CsK3Au2H6 (space group P-3m1) by DFT-r2SCAN -> quadrupole coupling size (H) 0.065 MHz, highest NQR line (H) 0.052 MHz
Ba2ZnAlF9 (space group Pnma) by DFT-r2SCAN -> hole mass (along b) 3.7 m_e, hole mass (along a) 43 m_e